Simulation summary

KLiLu$_{2}$O$_{4}$ (R3m) by DFT-HSE06 -> volume per atom 14.0 Å^3/atom
CaCuTiNbO$_{6}$ (R3) by DFT-HSE06 (remark: without LO-TO splitting) -> highest-frequency Γ mode without LO–TO splitting 870 cm⁻¹
HfTi$_{3}$O$_{8}$ (P$\bar{4}$m2), temperature: 300, mass of: Hf, mass: 47.9 by Boltzmann equation in r2SCAN+U, with Hf's mass set to 47.9 -> relative coherence contribution to the lattice thermal conductivity at 300 K (BTE, r2SCAN+U, mass of one element modified) 19.21 %, relative contribution of four-phonon processes to the scattering of heat-carrying modes at 300 K, from the r²SCAN+U Boltzmann transport equation with the atomic mass of one element modified 18.0 %, κ-weighted median phonon MFP at 300 K with mass substitution on one element (Boltzmann transport, r2SCAN with Hubbard U) 3.5 nm, lattice thermal conductivity along the a axis at 300 K from the Boltzmann transport equation using r²SCAN+U, with the mass of one element altered 6.24 W m-1 K-1, κ$_{lat}$,b(300 K) from r²SCAN+U BTE calculations with the mass of one atomic species changed 6.24 W m-1 K-1, r²SCAN+U Boltzmann transport lattice thermal conductivity κ$_{lat}$ along c at 300 K with one element assigned a different mass 2.17 W m-1 K-1
TlLuAu$_{2}$Br$_{6}$ (P1) by HSEsol -> total (electronic + ionic) dielectric constant 8.0
LiTi5N6 (C2/m) by DFT-PBEsol -> volume per atom 9.1 Å^3/atom
NaBa$_{2}$SrTi$_{2}$Ta$_{2}$O$_{12}$ (R$\bar{3}$m) by DFT-r2SCAN -> modulus of rigidity (G) 112 GPa, Young's modulus of elasticity 279 GPa
GaCrVO$_{4}$F (C2/m) by r2SCAN+U -> K$_{0}$ 105 GPa
Ti$_{7}$Ta (Amm2) by DFT-r2SCAN -> density 6.16 g/cc, cohesive energy 5.04 eV/atom, N(E$_{F}$) 0.956 per eV per atom